Calculated properties

Task: estimate the r²SCAN+SOC result for neutral B in an interstitial position (B$_{i}$) in YSc$_{2}$Zn in P4/mmm, #123 (32-atom supercell, elemental reference states) (remark: doubtful: it includes the strain energy of another functional's geometry).
Answer: E$_{form}$ -0.11 eV

Task: estimate the GGA-PBEsol result for a (110)-cut slab of PdSn (~10 Å thick, outermost Sn replaced by Ge).
Answer: electron work function 4.44 eV